DFT-r2SCAN run on BaAgCuSb2 (P4/nmm, No. 129), (1 0 0) surface plane, 9.4 Å thick film finished: mean nearest-neighbour (NN) spacing = 2.837 Å, film thickness (nucleus to nucleus) = 7.468 Å, shortest nearest-neighbor distance = 2.608 Å
DFT-r2SCAN run on HfTa2Ge2 (P4/mbm), (100) surface, 3.5 Å film finished: mean nearest-neighbour (NN) spacing = 2.631 Å, film thickness (nucleus to nucleus) = 2.597 Å, shortest nearest-neighbor distance = 2.484 Å